Simulation summary

zinc metasilicate ilmenite by MS1 → computed band gap 4.42 eV